| Compound | Case | Functional | Remark | Reaction energy of the ligand's uptake [eV] |
|---|---|---|---|---|
| chlorinated m-HfO2(-111) with 9.2 Cl/nm² | reaction Hf* + pyridine(g) → Hf(py)* (py = pyridine) at a top Hf atom (originally bonded to 4 O and 3 Cl), 1.31 nm² supercell | r²SCAN+rVV10 | not checked against measurements; includes the strain of a crowded layer; may include a rearrangement of the surface | -1.69 |